{"compound": "palladium", "space_group": "#225", "system": "neutral lattice vacancy, vs. pure elements, 27 atoms/cell", "method": "GFN1-xTB (tight binding)", "formation energy [eV]": 0.9, "lab value": "Pd (fcc, Fm-3m): vacancy formation energy = 1.85 eV"}
{"compound": "zinc monoxide (110)", "space_group": "#216", "system": "d_slab = 9.7 Å", "method": "PBEsol+D3", "calculated E_g [eV]": 1.4, "lab value": "bulk ZnO (zinc blende, F-43m): band gap = 3.27 eV"}